the gas-phase dissociative electron attachment e⁻ + GeMe2F2 → GeMe2F + F⁻ was studied in CCSD(T)//ωB97X-D3(BJ) (remark: not checked against measurements), where its thermochemical threshold E_th(0 K) equals 2.47 eV.
One impact of a neutral 15 eV Ar atom on HfO2(-111) (monoclinic, clean surface) (incident along the normal, aimed at a point 0.1 Å from the highest atom, which is O, on a line that passes 0.10 Å from O at the top and 1.82 Å from Hf 0.9 Å below the top, slab at 0 K, depths below the host's highest atom, negative above it) was studied in r2SCAN molecular dynamics (remark: one trajectory, not a mean), where its depth coordinate of the projectile at time 1.3 fs equals -3.34 Å, its depth coordinate of the projectile at time 8.9 fs equals -2.69 Å, its depth coordinate of the projectile at time 16.7 fs equals -2.04 Å, its depth coordinate of the projectile at time 25.8 fs equals -1.42 Å, its depth coordinate of the projectile at time 28.1 fs equals -1.31 Å and its depth coordinate of the projectile at time 66.8 fs equals -1.18 Å.
Within LAK on r2SCAN geometries, a Ga atom (neighbours O at 1.85, 1.87, 1.89, 2.00 and 2.17 Å; nearest metal Ga at 2.92 Å; 4.64 Å from the defect) at an O vacancy (charge +1; the missing O was bonded to 1 In, 2 Ga and 1 Zn; nearest metals Ga at 1.8 Å, In at 2.3 Å, Zn at 2.7 Å, Ga at 2.8 Å and Zn at 3.2 Å) in a-In–Ga–Zn–O with cation ratio In:Ga:Zn = 1:4:1 (remark: not checked against measurements; a learned potential made the glass; the isotropic part lacks core polarization; this form is never the stable one in HSE06) is found to have an isotropic hyperfine parameter for ⁶⁹Ga of 140 MHz, a principal ⁶⁹Ga hyperfine coupling constant of smallest magnitude of 136 MHz, a principal value of A(⁶⁹Ga) with the second-largest magnitude of 136 MHz and a principal ⁶⁹Ga hyperfine coupling constant of largest magnitude of 148 MHz.
Silver at a substitutional site in bcc Ta was studied in RPBE (remark: the same calculation in PBEsol missed its lab check), where its defect relaxation volume equals -0.6 Å3, its biaxial strain coefficient of the formation energy, (110) plane, tensile strain positive equals 7 meV/% and its ∂E_form/∂ε for [100] uniaxial loading with free lateral relaxation, tensile strain positive equals 2 meV/%.
Within PBEsol ΔSCF on HSE06 geometries, a Si atom (bonded to 1 O at 1.66 Å and 3 Si at 2.34 to 2.46 Å; 2.9 Å from the defect's centre; 2.0 Å into the Si from the interface) at interstitial H (charge 0; spin moment 1 μB; 0.1 Å into the Si from the interface) in a stack of SiO2/Si(001) stack (structure 2) (remark: atoms' shifts narrowly missed their lab check; one small model of the interface; the frozen core made Si's shifts 12% too large in test molecules) is found to have an initial-state (IS) core-level shift ΔE_IS of Si 2p, with the mean binding energy inside the defect-free silicon taken as zero of 0.92 eV and a final-state shift ΔE_FS(Si 2p) from the mean line inside defect-free Si of 0.20 eV.
1T'-TaTe2 (relaxed using the r2SCAN functional, b the shortest axis and a the longest) was studied in PBEsol (remark: without dispersion, so weakly bound layers or chains may lie too far apart), where its constant-mean-free-path ρλ (harmonic mean over the three principal axes) equals 39.8 ×10⁻¹⁶ Ω m².
Within LAK on r2SCAN+rVV10 geometries, Ta-doped 2H-MoTe2 (P63/mmc, 12.5% of Mo sites substituted, 1.6×10²¹ cm⁻³) (layered bulk, neutral dopants in a periodic supercell, undoped r2SCAN+rVV10 lattice parameters, without SOC) (remark: the same calculation in HSE06 missed its lab check) is found to have a c-axis optical mass m*_opt (undoped host, rigid bands, same hole concentration) of 2.60 mₑ and a rigid-band basal-plane (⊥ c) hole optical mass of the dopant-free host at the same carrier concentration of 1.12 mₑ.
Within optB88-vdW//rev-vdW-DF2, the step in which adsorbed WO2(CH3)Cl and adsorbed H react to give adsorbed WO2Cl and adsorbed CH4 on W(110) (remark: this method puts whole depositions too far uphill) is found to have a reaction energy with each species adsorbed separately of 0.34 eV.